## wurtzite-structure Al₀.₆₇Sc₀.₃₃N with 33.3% of its cation sites occupied by Ga, stress-free, one quasi-random Sc16Al16Ga16N48 cell
r2SCAN results
remark: the same calculation in r2SCAN+rVV10 missed its lab check
ε∞ perpendicular to c: 5.33
extraordinary component of the high-frequency dielectric tensor, E ∥ c: 5.52

## hydroxylated monoclinic HfO2(-111), with 2.3 terminal OH and 2.3 bridging OH per nm², surface Hf atom (bonded to 6 O, and to Cl of the adsorbate; 1.6 Å below the adsorbate-free surface's top heavy atom; one of 2 alike) beside reacted SOCl2 (split into ClOS (on Hf and O) and Cl (on Hf)), coverage 0.76 per nm²
r2SCAN ΔSCF on r2SCAN+rVV10 geometries results
remark: its lab check passed, but had no case like this; its calibration, in a metal, may not carry over; other products may be lower; less sure for a transition metal in a compound
binding energy Eb of the hafnium 4f7/2 level with respect to the vacuum level of the surface without adsorbates (calibrated to one measured line): 21.52 eV

## loss of OAc from Mg(OAc)₂ to give Mg(OAc) in the gas phase
PBE0-D3(BJ)//ωB97X-D3(BJ) results
remark: not checked against measurements
energy required to break the bond at T = 0 K: 5.27 eV

## 4H-SiC (P63mc), Al on C's site, in its lowest form at each charge
r2SCAN results
remark: the same atoms are lower as another defect; not checked against measurements
lowest principal value of the elastic dipole tensor for q = -1, EF = E_VBM (positive = expansive): 26.5 eV
second-largest principal value of the elastic dipole tensor Pij at q = -1 with the Fermi level at the valence band edge (positive sign for expansion): 26.5 eV
largest elastic dipole eigenvalue at charge -1, Fermi energy at the valence-band maximum (positive if the lattice expands): 32.2 eV

## InGaZnO₄ (amorphous, low density, 5.53 g/cm³), O atom (bonded to 2 Ga and 1 Zn; 2.89 Å from the defect) at interstitial H (charge -1; as H on metal; nearest metals Ga at 1.5 Å, Ga at 2.5 Å, Ga at 2.6 Å, Zn at 3.2 Å and Ga at 3.4 Å)
LAK on r2SCAN geometries results
remark: such values missed their lab check; a learned potential made the glass; usually not the lowest form at this charge; includes a lasting rearrangement of the glass
C_Q(¹⁷O): 5.81 MHz

## an isolated pair of neutral Ca and Cr atoms, lowest electronic state found, classical scattering by the repulsive part of the potential, by centre-of-mass energy
scalar-relativistic LDA results
remark: not checked against measurements
σm at 100 eV: 3.08 Å²
σm at 300 eV: 1.82 Å²
σm at 1000 eV: 0.962 Å²
σm at 3000 eV: 0.455 Å²

## the gas-phase reaction Ti(NH2)2(NMe2)2 → Ti(NH2)(NMe2)2 + NH2
CCSD(T)//PBE0-D3(BJ) results
remark: not checked against measurements
bond dissociation enthalpy (BDE) at 298 K: 379.4 kJ mol⁻¹

## second transition state in the aqueous cleavage of the Si-Si bond of SiH2(SiH3)-SiH3 (a cluster model of silicon) by HF2⁻ with NH4⁺, 3 further explicit waters, etchant at 1 mol/L, its parts already together, associative path; at this point: Si-Si breaks and H transfer
B3LYP-D4/C-PCM results
interatomic distance r(Si-Si) for the bond to the departing group: 2.630 Å
magnitude of the imaginary vibrational frequency: 139 1/cm

## pre-addition complex of MoO₂Cl₂ with HCHO en route to Mo(HCOO)(OH)Cl₂ in the gas phase, singlet
PBE0-D3(BJ)//ωB97X-D3(BJ) results
remark: not checked against measurements
enthalpy relative to the separated reactants at 298 K: -28.9 kJ mol⁻¹

## a free-standing (101) film of 6 cation layers cut from rutile (P42/mnm) GeO2, 2×1 cell, with 5 H2O taken up on each face per 46 Å² cell
r2SCAN+rVV10 results
remark: not checked against measurements; some molecules are loosely bound and turn easily; sensitive to the arrangement of H; the k-mesh can miss a band edge
average ionization potential of the two surfaces: 7.04 eV
mean electron affinity of the two faces: 4.13 eV
theoretical band gap Eg (counting any surface states): 2.91 eV

## CH3C(CH3)NH adsorbed on Si-terminated hexagonal MoSi2(10-11)
rev-vdW-DF2 results
shortest interfacial C–Si bond, adsorbate C to surface Si: 1.96 Å
shortest interfacial N–Si bond, adsorbate N to surface Si: 1.84 Å
shortest interfacial N–Mo bond, adsorbate N to surface Mo: 2.29 Å
length of the longest C-C bond within the adsorbed species: 1.53 Å
internal C-N bond length of the adsorbate: 1.52 Å

## atomic N adsorbed on fluorinated wurtzite ZnO(10-10), with 11.9 F per nm², coverage 0.75 per nm²
r2SCAN+rVV10 results
remark: the surface is metastable, as it has a lower form; a bond of the surface opens
Q_Bader(adsorbate), net: -0.60 e
vacuum-level change caused by the adsorbate: -0.09 eV
unsigned net spin moment of the adsorbate by Hirshfeld population analysis: 0.40 μ_B

## N(CH₃)₃ adsorbed on the W(110) surface
detailed balance with unit sticking on optB88-vdW//rev-vdW-DF2 results
remark: the same calculation in rev-vdW-DF2 missed its lab check on binding energies
log10 of the thermal desorption rate constant k_des in s⁻¹ at 200 °C: 4.1
log10 of the thermal desorption rate constant k_des in s⁻¹ at 300 °C: 6.3
log10 of the thermal desorption rate constant k_des in s⁻¹ at 400 °C: 7.8

## amorphous Si₃₆O₇₅H₆ cell representing SiO₂ with one OH per six silicon atoms, one CH4 molecule, at one cell's bottleneck, in a ring of 12 Si and 12 O atoms, centred 2.35 Å from the nearest atom of the undisturbed glass, closest contact H to O 2.11 Å, at the transition state
r2SCAN+rVV10 results
remark: the glass is a bond-switching model
7th largest harmonic wavenumber of the guest species with the host immobilized: 1340 1/cm
8th largest harmonic wavenumber of the guest species with the host immobilized: 1330 1/cm
9th largest harmonic wavenumber of the guest species with the host immobilized: 1310 1/cm
10th largest harmonic wavenumber of the guest species with the host immobilized: 350 1/cm
11th largest harmonic wavenumber of the guest species with the host immobilized: 310 1/cm
12th largest harmonic wavenumber of the guest species with the host immobilized: 280 1/cm

## a rearranged form of α-cristobalite SiO2(101) with NH2, after replacing 1.2 NH2 per nm² by Cl, 1.63 nm² cell
rev-vdW-DF2//r2SCAN+rVV10 results
remark: the surface is metastable, as it has a lower form
change in the vacuum level from the unmodified surface, with potentials aligned deep in the slab: 0.65 eV

## the reaction Ta((CH3)3CN)(N(CH3)2)3(g) + 3 Al(CH3)3(g) → Al3Ta(s) + CH3C(CH2)CH3(g) + 3 CH3NCH2(g) + 5/4 C2H4(g) + HCN(g) + 3/2 H2(g) + 11/2 CH4(g)
optB88-vdW//rev-vdW-DF2 results
remark: this method missed its lab check, putting depositions too far uphill
reaction energy (electronic): 4.29 eV
free energy change of the reaction at 200 °C, 1 bar of each gas: -1.59 eV
free energy change of the reaction at 300 °C, 1 bar of each gas: -2.68 eV
free energy change of the reaction at 400 °C, 1 bar of each gas: -3.76 eV

## orthorhombic ZrSi (Cmcm), 0.2 at.% excess Zr
PBEsol + transition-state theory with r2SCAN vibrations results
remark: the same calculation in r2SCAN missed its lab check on diffusion in compounds; a lower path may exist
local Arrhenius slope −kB ∂ln D/∂(1/T) at 300 °C for net-transport, non-tracer D of whole formula units along b: 5.64 eV
lg(D∥b/(cm²/s)) for net, non-tracer transport of complete formula units, T = 100 °C: -76.8
lg(D∥b/(cm²/s)) for net, non-tracer transport of complete formula units, T = 300 °C: -50.2
lg(D∥b/(cm²/s)) for net, non-tracer transport of complete formula units, T = 400 °C: -42.8

## diamond cubic Si (Fd-3m), Hᵢ–Pt_Si center, charge 0, spin 1/2, about Cs symmetry, nucleus: H with 1 Pt at 1.62 Å, part of the defect, 1.62 Å from the atom with the most spin
PBEsol on HSE06 geometries results
¹H Fermi contact coupling: -5.77 MHz
axial component b of the ¹H hyperfine tensor (with A∥ = a + 2b): -1.59 MHz
N↑ − N↓ in the atom's Voronoi cell: 0.013 electrons

## Cu(111) with a 1 ML pseudomorphic Ir cap
RPBE results
remark: the added element's arrangement is assumed
workfunction: 5.53 eV

## gas-phase reaction MoOF4 + Si(NH2)(OSiH3)3 → Mo(NHSi(OSiH3)3)(OH)F4, second reactant: a molecular model of an amino group on oxide; surface modeled: silicon oxynitride
ωB97X-D3(BJ) results
Hirshfeld charge of Mo in the first reactant: 1.13 e
r(H-N) for the reacting bond of reactant 2: 1.01 Å
BO_Mayer(H–N) of the reacting bond in reactant 2: 0.93

## aqueous [Y(SO4)(H2O)7]⁺, square antiprismatic, singlet, ligand bound by 1 sulfuryl O; ligand, in any protonation state: sulfate
B3LYP-D4/C-PCM with 12 explicit outer waters results
mean bond length from Y to the ligand's sulfuryl O: 2.278 Å
mean Y–O(aqua) distance: 2.435 Å
total number of HBs donated to the outer solvating waters: 11
number of H-bonds accepted by the solute from the outer waters: 10

## amorphous In-Ga-Zn oxide (In:Ga:Zn = 10:1:1), In atom (bonded to 6 O; 3.42 Å from the defect) at an O vacancy holding one H (charge +1; as H on metal; the missing O was bonded to 4 In; nearest metals In at 2.2 Å, In at 2.2 Å, In at 2.3 Å, In at 2.3 Å and In at 3.4 Å)
HSE06 on r2SCAN geometries results
remark: such values missed their lab check, which had only other elements; a learned potential made the glass
¹¹⁵In quadrupolar coupling constant C_Q: 140 MHz

## [MoOF(OH)₄]²⁻ anion in water, distorted octahedral, doublet
ωB97M-V/SMD//B3LYP-D4 with no outer waters results
molybdenum–fluorine Wiberg bond order (WBO): 0.32
WBI(Mo–O_oxo): 1.76
minimum molybdenum–hydroxide Wiberg bond index: 0.54
largest Mo–hydroxide Wiberg bond order: 0.60

## cubic Al (Fm-3m), suspended (100)-oriented film, 1.79 nm in thickness,, 9 atomic layers, 300 K, current along [011]
r2SCAN results
remark: not checked against measurements
width-normalised Sharvin conductance GSh/W: 30.7 G₀/nm
ballistic electrical conductance divided by cross-section area: 1.33 ×10¹⁵ S/m²
ballistic G/A as a fraction of the bulk value: 0.965
ratio of electrical conductivity to that of the bulk for a common constant relaxation time: 0.904